Calculated properties

HISS predicts that substitutional N on an O site near the amorphous HfO2/amorphous InGaZn4O7 interface (0.2 Å into the amorphous InGaZn4O7 from interface 2, at a site bonded to 2 Hf + 1 Zn) (remark: one site in one model; the same calculation in HSE06 missed its lab check) has an effective correlation energy U (charge +1) of 0.27 eV and an effective correlation energy U (charge 0) of 0.42 eV. PBEsol on r²SCAN geometries predicts that Pt-for-Ti substitution in amorphous Ti42Si8N50 (mean over sites) (remark: not checked against measurements; a learned potential made the glass; some hops don't start from their lowest state; some hops differ from the host atom's; only 2 sites gave a value; sites were chosen for an easy hop of the host's atom) has a binding energy to a neighbouring Ti vacancy (positive if they attract) of -0.11 eV. hybrid DFT (HSE06) gives Au at an interstitial site (Au_i) in antiferroelectric lead(II) zirconate (with the pure elements as reservoirs) (remark: a lower state may be missing; not checked against measurements) a formation energy with Fermi level in mid gap of 3.01 eV, a most stable charge with Fermi level in mid gap of 1 e, a formation energy with Fermi level at valence band top (charge +3) of -1.37 eV, a formation energy with Fermi level at valence band top (charge +1) of 1.05 eV and a formation energy with Fermi level at valence band top (charge -1) of 6.71 eV. rev-vdW-DF2 predicts that the band of the rock of CH3 bonded to Si (the 3rd highest in wavenumber of 3 such; one mode per cell) at the reacting site after the step O-H* + SiMe3(NMe2) → O-SiMe3* + HNMe2 on hydroxylated m-HfO2(001) with 7.6 bridging OH/nm² (1.1 nm² cell) (remark: such values missed their lab check in r2SCAN+rVV10; the product may have lower forms) has a harmonic wavenumber of 658 cm-1. hybrid DFT (HSE06) gives N in place of O with additional H near the interface of amorphous SiO2 atop amorphous InGaZnO4 in model 2 (1.5 Å into the amorphous InGaZnO4 from interface 1) (remark: one site in one model; the passivant doesn't stay bonded at the defect; this method missed its lab check) an isotropic N-14 hyperfine coupling of the atom with the most spin (charge state +5) of 45.1 MHz. a mean-field microkinetic model on optB88-vdW//rev-vdW-DF2 (worse than guessing on published processes) gives thermal ALD of Cu on Cu(111) from Cu(hfac)(cod), then O3, then H2 (doses: 10 Pa for 2 s then 100 Pa for 10 s then 100 Pa for 10 s, with 5 s purges, cod: 1,5-cyclooctadiene, hfac: hexafluoroacetylacetonate) (remark: this model missed its lab check; the precursor already loosens a ligand as it lands; the model has no sink for the precursor's carbon, so any that stays limits growth; no sign that the precursor is stable; saturation is unsure, as dense layers rebuild the surface; the window has gaps) a highest temperature of the ALD window (scanned from 50 to 400 °C) of 400 °C. DD-RSH-CAM predicts that a substitutional Nb impurity at the In site (NbIn) in wurtzite indium mononitride (P6_3mc) has a distance from the Nb atom to its nearest neighbour, N (charge +2) of 1.95 Å and a displacement of the Nb atom from the lattice site (charge +2) of 0.01 Å. PBEsol ΔSCF on r²SCAN+rVV10 geometries gives a surface W atom (bonded to 10 W, and to C of the adsorbate; level with the adsorbate-free surface's top heavy atom; one of 3 alike) beside the adsorbed product of the step Ru(dmbd)(CO)3 → Ru(dmbd)(CO)2* + CO* (dmbd = 2,3-dimethylbutadiene) on clean W(110) (coverage 0.88 per nm²) (remark: its lab check passed, but had no case like this; the product may have lower forms) a core-level W 4f7/2 binding energy (from the Fermi level, calibrated to one measured line) of 31.18 eV and a core-level W 4f7/2 binding-energy shift (relative to the substrate's own line) of -0.22 eV. HISS predicts that a substitutional Zr impurity at the Si site next to H at an interstitial site (Zr_Si–H_i) in low quartz (silicon(IV) oxide) (net spin 1 μB at charge 0 and 0 μB at charge -1, in a metastable form at charge 0) (remark: one charge is never the lowest (negative U); this method missed its lab check) has a transition level above valence band (0/-1) of 4.74 eV and a transition level below conduction band (0/-1) of 4.23 eV. ωB97M-V/C-PCM//B3LYP-D4 gives HF-mediated Si-O bond rupture of Si(C(CH3)3)(OH)2-OSiH3 in aqueous solution, a cluster model of a low-dielectric-constant film or silane monolayer (3 further explicit waters, etchant at 1 mol/L, associative path) (remark: this method missed its lab check) a Gibbs energy of the reactant complex relative to the separated reactants (25 °C) of 19.9 kJ/mol, a Gibbs energy of the first transition state relative to the separated reactants (Si-F forms and H transfer, 25 °C) of 85.7 kJ/mol, a Gibbs energy of the first intermediate relative to the separated reactants (adduct, 25 °C) of 80.0 kJ/mol, a Gibbs energy of the second intermediate relative to the separated reactants (adduct, 25 °C) of 55.9 kJ/mol and a Gibbs energy of the product complex relative to the separated reactants (25 °C) of 6.0 kJ/mol. HISS gives Ga on Si's site next to Ga on Si's site in diamond cubic Si (Fd-3m) (net spin 1 μB at charge -1 and 0 μB at charge -2) (remark: the pair isn't bound at some charges) a mass-weighted displacement ΔQ between the charge states (-1/-2) of 1.75 amu^½ Å and a largest displacement of an atom between the charge states (-1/-2) of 0.12 Å. DD-PBE0 gives H interstitial in amorphous In-Mg-O (In:Mg = 5:1) (mean over sites) (remark: a learned potential made the glass; not checked against measurements) a transition level below conduction band (+1/-1, counting only the hydride at -1) of -0.98 eV.